| compound | symmetry | case | theory | computed min. direct gap [eV] | experiment |
|---|---|---|---|---|---|
| AuBaF6Na | C2 | - | HSE | 4.024 | - |
| Ba4BrFP2 | P2/m | - | mTASK | 2.536 | - |
| AlIn3N4 | R3m | - | HSE | 1.124 | - |
| PdS4Sn | C2/m | - | PBEsol0 | 2.350 | - |
| Mo3Se4Te4W | P3m1 | - | HSE06+D3(BJ) | 0.792 | - |
| chalcopyrite AIS | I-42d | uniaxial strain ∥ [100]: +1% | mTASK | 1.764 | unstrained AgInS2 (tetragonal chalcopyrite, I-42d): band gap = 1.87 eV |
| AsOF | P-1 | at 8 GPa | rVV10 | 3.567 | - |
| BClBrI | P21/m | at 2 GPa | RS-DDH | 5.377 | - |
| K2PtTe2 | Cmc21 | - | PBE0-1/3+SOC | 3.316 | - |
| Al6As4PSb | Pmm2 | constrained to the Ga6PAs4Sb lattice | HSE | 1.658 | - |
| Cd5MgS2Te4 | P3m1 | at a pressure of 6 GPa | HSE | 1.141 | - |
| Al3BN2P2 | P-4m2 | - | HSE | 1.232 | - |
| Li2O (lithia) | P42/mnm | (001) biaxial strain, ε = +1% | HSE | 5.036 | - |
| GaAl2As3 | I-4m2 | on the lattice of GaAl2P3 | HSE | 2.260 | - |
| PbZrO3 (lead zirconium oxide) | P21/m | at a pressure of 16 GPa | HSE | 3.936 | - |
| CdHgSe4Zn2 | P3m1 | - | r2SCAN+D3(BJ) | 0.626 | - |